When ZrIrAuIn (F-43m) is calculated with SCAN, the volume is 18.0 A^3/atom.